Computed values

- tetragonal Mg₄ZnSe₅ (magnesium zinc selenide) (I4/m, no. 87): r²SCAN (remark: doubtful) orientationally averaged effective hole mass (harmonic average) 0.597 m_0
- tetragonal Rb₂MgSiSe₄ (I4̄2m, no. 121): r²SCAN orientationally averaged effective hole mass (harmonic average) 1.451 m_0
- tetragonal Rb₂TeO₂F₄ (I4/m, no. 87): GGA-PBEsol (remark: doubtful) orientationally averaged effective hole mass (harmonic average) 6.488 m_0
- orthorhombic Ra₃BaO₄ (radium barium oxide) (Cmmm, no. 65): optPBE-vdW (remark: doubtful) orientationally averaged effective hole mass (harmonic average) 0.962 m_0
- rhombohedral PtN₂O₂ (R3̄m, no. 166): HLE17 (remark: doubtful) orientationally averaged effective hole mass (harmonic average) 6.019 m_0
- monoclinic SnPbCd₂SeTe₃ (Pm, no. 6): r²SCAN+rVV10 orientationally averaged effective hole mass (harmonic average) 0.666 m_0, ΔE_mix vs. Pm Pb₂Cd₂SeTe₃ and Pm Sn₂Cd₂SeTe₃ -3.853 meV atom⁻¹
- orthorhombic Li₂PbSe₃ (lithium lead selenide) (Imm2, no. 44): r²SCAN (remark: doubtful: two programs disagree under PBEsol) orientationally averaged effective hole mass (harmonic average) 0.598 m_0
- tetragonal B₇N₄P₃ (I4̄m2, no. 119): LDA orientationally averaged effective hole mass (harmonic average) 0.350 m_0